Simulation summary

With HSE06-D3(BJ) on r2SCAN+rVV10 geometries, we obtain for an antiparallel bilayer of GaSe-type AlSe on PtSe2 midway between AbC AccA and AbC BaaB stacking (sites labeled bottom to top, uppercase for anions and lowercase for cations, strained to the same lattice parameter) (remark: not checked against measurements) an electrostatic potential difference (vacuum above minus vacuum below) of 132.8 mV.
With optB86b-vdW, we obtain for the antiparallel AbC BaaB stacking of a GaSe-prototype InS layer on a SnSe2 layer (sites labeled bottom to top, uppercase for anions and lowercase for cations, strained to the same lattice parameter) (remark: not checked against measurements) an electrostatic potential difference (vacuum above minus vacuum below) of -36.9 mV, a rigid-layer shear (C) mode frequency of 14.7 cm⁻¹ and an out-of-plane rigid-layer mode frequency of 25.5 cm⁻¹.
With rev-vdW-DF2, we obtain for a bilayer of GaSe-type Ga2SeTe (Se-Ga-Ga-Te from the bottom) midway between AbbA BccB and AbbA CaaC stacking (bottom-up stacking notation, uppercase anions) (remark: not checked against measurements) an electrostatic potential difference (vacuum above minus vacuum below) of 675.6 mV.
Calculations on a bilayer of BiTeCl (Te-Bi-Cl from the bottom) on BiTeCl (Cl-Bi-Te from the bottom) in AcB CaB stacking (sites lettered from the bottom, anions in capitals) with HSE06-D3(BJ) on r2SCAN+rVV10 geometries (remark: not checked against measurements) yield an electrostatic potential difference (vacuum above minus vacuum below) of -31.4 mV.
Calculations on a PtSSe (S-Pt-Se from the bottom) on PtS2 bilayer in AbC BcA stacking (sites labeled bottom to top, uppercase for anions and lowercase for cations, strained to the same lattice parameter) with optB86b-vdW (remark: not checked against measurements) yield an electrostatic potential difference (vacuum above minus vacuum below) of 702.2 mV, a rigid-layer shear (C) mode frequency of 13.0 cm⁻¹ and an out-of-plane rigid-layer mode frequency of 29.6 cm⁻¹.
Calculations on SnSSe (Se-Sn-S upward) on ZrSe2, AbC BaC stacked heterobilayer (sites labeled bottom to top, uppercase for anions and lowercase for cations, strained to the same lattice parameter) with optB86b-vdW (remark: not checked against measurements) yield an electrostatic potential difference (vacuum above minus vacuum below) of -381.8 mV, a rigid-layer shear (C) mode frequency of 12.0 cm⁻¹ and an out-of-plane rigid-layer mode frequency of 30.4 cm⁻¹.
With optB86b-vdW, we obtain for a bilayer of GaSe-type Ga2SeTe (Se-Ga-Ga-Te from the bottom) on ZrSe2 midway between AbC AbbA and AbC BccB stacking (sites labeled bottom to top, uppercase for anions and lowercase for cations, strained to the same lattice parameter) (remark: not checked against measurements; rough, as the gap is nearly or fully closed) an electrostatic potential difference (vacuum above minus vacuum below) of 406.2 mV.
Calculations on SnSSe(S-Sn-Se)/SnS2, halfway between AbC AbC and AbC BcA, SnSSe on top and its atoms listed from the bottom (sites labeled bottom to top, uppercase for anions and lowercase for cations, strained to the same lattice parameter) with rev-vdW-DF2 (remark: not checked against measurements) yield an electrostatic potential difference (vacuum above minus vacuum below) of 328.0 mV.